Co2Cu (I4/mmm, tetragonal) by DFT (PBEsol) → total magnetic moment per atom 1.2 Bohr magnetons per atom
Sr2HgB2O6 (R-3m, rhombohedral), (0001)-plane biaxial strain: -2% by DFT (PBE) (remark: doubtful) → directionally averaged hole effective mass (harmonic mean) 1.277 m₀
Bi2O2Se (I4/mmm, tetragonal), -2.4% [001] uniaxial strain, lateral dimensions fixed by GW (G0W0@PBE) → theoretical lowest direct band-gap energy E_dir 2.104 eV
Co2AgCu2 (R-3m, rhombohedral), (0001)-plane biaxial strain: +2.4% by DFT (PBE) → DOS near EF (about ±0.2 eV) 0.621 states/eV per atom, near-EF spin polarization -51.08 %, maximum site-projected spin moment 1.718 Bohr magnetons, strain-induced change in total energy 12.67 meV/atom, half-trace of the in-plane stress tensor (compression negative) 6.240 GPa
B3 AlP, uniaxial [110] strain of +2.4% by DFT (LDA) → theoretical lowest direct band-gap energy E_dir 3.023 eV [experimental value: unstrained AlP (F-43m): smallest direct gap = 3.6 eV (298 K, at zone centre)]
ScZrCo4 (F-43m, cubic) by SevenNet-0 (machine-learned potential) → bulk modulus K 147 GPa
NaScHf2O6 (I-42m, tetragonal), pressurized to 16 GPa by DFT (PBE) → average volume per atom 12 Å3/atom
Zn4S3Se (P3m1, trigonal) by DFT (PBEsol) → average volume per atom 20 Å3/atom
Mn2CoF9 (P-3m1) by PBE+U → cell length a 5.514 angstrom, cell parameter along the c axis 6.664 angstrom
EuPtAl9 (P6_3/mmc, hexagonal) by PBE+U → average volume per atom 19 Å3/atom
Au2S3 (Fdd2, orthorhombic) by DFT (LDA) (remark: doubtful: it includes the strain energy of another functional's geometry) → heat of formation 0.0 eV/atom
VSn2Se6 (P-3m1, trigonal), under +3.38% shear between [11-20] and [0001] by DFT (LDA) → total magnetic moment per atom 0.1 Bohr magnetons per atom